- wurtzite ZnO, Zn vacancy migration, charge state -2: RPA+ on HSE06's orbitals (remark: not checked against measurements) migration energy for a nearest-neighbour jump of 3.21 Å 1.09 eV